Calculated properties

formula	symmetry	case	theory	result
InSiTe3	-	sheet	vdW-DF3-opt2	electron affinity 4.7 eV
Ge1 S3 Sn1	P21/c	Br at the S position (site 2 of 3), 1/24 substitution	r2SCAN+rVV10	net μ_spin per cell 1 Bohr magnetons; highest spin magnetic moment among all atomic sites 0.174 Bohr magnetons